DFT results

1. Cr2Pt9Zn in P4/mmm: r²SCAN formation enthalpy -0.36 eV atom⁻¹